r2SCAN meta-GGA predicts that Zr3Pd4Ge4 [Immm] has an electrical resistivity due to phonon scattering at 300 K in the direction of highest conductivity (r²SCAN plus any spin-orbit coupling correction) of 38.51 μΩ·cm.
HSE06 hybrid DFT gives Bi2Se2S [Pnma] a calculated band-gap energy of 1.54 eV.
r²SCAN+rVV10 predicts that Sb2Se [P-3m1] has an enthalpy of formation of -0.14 eV atom⁻¹.
DD-RSH-CAM with spin-orbit coupling predicts that ordered ZnTe0.25S0.75 [P-43m] has a calculated band-gap energy of 2.64 eV.